Simulation summary

| Compound | Space group | System | Method | Remark | Result |
|---|---|---|---|---|---|
| a-CaMgSi₂O₆ | - | one He atom, at one cell's bottleneck, in a ring of 2 Mg, 3 Si and 5 O atoms, centred 1.86 Å from the nearest atom of the undisturbed glass, closest contact He to O 2.12 Å, at the transition state | r2SCAN+rVV10 | a learned potential made the glass | highest harmonic normal-mode frequency of the gas species with the glass network fixed 740 cm-1; 2nd highest harmonic normal-mode frequency of the gas species with the glass network fixed 410 cm-1 |
| hafnon (hafnium(IV) silicate) | - | silicon-on-hafnium antisite adjacent to a titanium substitutional on hafnium, charge -1, spin 1/2, about Cs symmetry, nucleus: Si with 5 O at 1.69 to 1.94 Å and 1 Si at 2.55 Å, part of the defect, 3.31 Å from the atom with the most spin | r2SCAN on HSE06 geometries | the isotropic part lacks core polarization | ²⁹Si Fermi contact term -4.01 MHz; anisotropic HF interaction constant b for ²⁹Si (defined by A∥ = a + 2b) -0.82 MHz |
| c-elemental silicon | - | gold on a lattice site adjacent to lithium in an interstitial position, μ_tot(q = 0) = 2 μB, μ_tot(q = -1) = 1 μB | HSE06 | the spin is unsure; such values missed their lab check | reorganization energy in charge state 0, from the optimized geometry of charge state -1 0.11 eV; dimensionless Huang–Rhys coupling constant S for the defect relaxing in charge state 0 from its charge -1 geometry 6.3; 1D effective phonon energy ħΩ, charge 0, 0/-1 CCD 17 meV; reorganization energy in charge state -1, from the optimized geometry of charge state 0 0.10 eV; dimensionless Huang–Rhys coupling constant S for the defect relaxing in charge state -1 from its charge 0 geometry 6.0; 1D effective phonon energy ħΩ, charge -1, 0/-1 CCD 18 meV |
| H-passivated Si₀.₅Ge₀.₅(100)-2×1 surface with one H atom per dimer atom | - | band of the Ge-H stretch of GeH bonded to Ge and two Si (one mode per cell) at the reacting site after the step Si-H* + Hf(NEtMe)4 → Si-Hf(NEtMe)3* + HNEtMe, slab model with a cell area of 1.2 nm² | rev-vdW-DF2 | not checked against measurements; one random arrangement of the alloy; the product may have lower forms | integrated IR absorption intensity per cell, polarised along the surface normal 26 km/mol |
| clean MgO(100) surface | - | ordered monolayer of the carboxylic acid C7H6O2 (R-COOH → RCOO* + H*, R = phenyl, H* on a surface anion), coverage 4.55 molecules nm⁻², 2 per surface cell | rev-vdW-DF2 | this kind of calculation missed its lab check; such changes were mostly too negative | Φ_coated − Φ_uncoated (step in E_vac at zero band bending) 0.38 eV |
| monoclinic zirconium(IV) oxide | P2₁/c | carbon substitutional on oxygen adjacent to a titanium substitutional on zirconium, charge -1, spin 1/2, on the O site with 4 Zr at a mean 2.21 Å, about C1 symmetry, nucleus: Zr with 6 O at 2.04 to 2.30 Å and 1 C at 2.35 Å, 2.35 Å from the atom with the most spin | DD-PBE0 on HSE06 geometries | hardly checked against measurements for such a metal; this charge is never the stable one; the isotropic part lacks core polarization | b(⁹¹Zr) (axial hf coupling, A∥ = a + 2b) -15.1 MHz |
| amorphous gallium zinc oxide with an atomic Ga:Zn ratio of 1:2 | - | Zn atom (bonded to 3 O and 1 H; to 4 O without the defect; 1.76 Å from the defect) at an O vacancy holding one H (charge +1; as H on metal; the missing O was bonded to 1 Ga and 2 Zn; nearest metals Ga at 1.7 Å, Zn at 1.9 Å, Zn at 3.3 Å, Zn at 3.3 Å and Ga at 3.3 Å) | r²SCAN | not checked against measurements; a learned potential made the glass; without the cell's charged background, about 0.2 eV higher per unit of positive charge; with the core hole its sign may differ | Zn 1s binding energy shift in the initial-state approximation, relative to the Zn mean in the pristine film 0.98 eV; change in the atom's initial-state Zn 1s binding energy on introducing the defect 0.81 eV |
| alpha-aluminum(III) oxide | - | zirconium substitutional on aluminum adjacent to hydrogen in an interstitial position, charge -2, spin 1, about C3 symmetry, nucleus: H with 1 Al at 1.61 Å and 1 Zr at 1.78 Å, part of the defect, 1.78 Å from the atom with the most spin | HSE06 | - | ¹H isotropic hyperfine coupling constant -16.9 MHz; ¹H anisotropic hyperfine constant b (A∥ = a + 2b) 5.31 MHz; N↑ − N↓ in the atom's Voronoi cell 0.128 electrons; s-orbital spin population in the atom's PAW sphere -0.008 electrons; p-projected spin magnetization within the atom's PAW sphere 0.003 electrons |